Formula & Symmetry & System & Method & Remark & Substitution energy [eV] \\
\hline
Mg2SiO4 & Cmc21 & Ti substituting for Si, 1 in 10 & mBEEF & doubtful: it includes the strain energy of another functional's geometry & -1.22 \\